DFT results

At the r2SCAN level, AlTi2Si2 [Pmmn] shows a volume of 14.9 A^3/atom.
According to r2SCAN, Be5Pt3Ti4 [Amm2] has a volume of 12.8 A^3/atom.
According to r2SCAN, ZnGa6GeP8 [P-42m] has a volume of 20.2 A^3/atom.
According to r2SCAN, GaPrSi [P-6m2] has a volume of 21.6 A^3/atom.